2H-molybdenum diselenide, Mo-site Fe, with the pure elements as reservoirs; rev-vdW-DF2 with HSE06 band edges (remark: not checked against measurements); formation energy with the Fermi level at midgap: 2.46 eV; most stable charge state with the Fermi level at midgap: 0.00 e
boron carbide (B₄C) (Cm), Pt at an interstitial site; HSE06 (remark: a lower state may be missing; spin-orbit coupling matters here, and is left out; less sure for a partly filled d or f shell; the host's gap may be too narrow; this method missed its lab check); (+/2+) level relative to the valence band maximum: 0.41 eV; (+/2+) level's depth below the conduction band minimum: 3.39 eV; (0/+) level relative to the valence band maximum: 0.88 eV; (0/+) level's depth below the conduction band minimum: 2.93 eV; (2-/0) level relative to the valence band maximum: 3.09 eV; (2-/0) level's depth below the conduction band minimum: 0.72 eV